Simulation summary

- Fm-3m Pd(110) on Fm-3m CaS(100), fit 2: r2SCAN+rVV10 minimum interfacial distance 2.31 angstrom, interface dipole 1.49 eV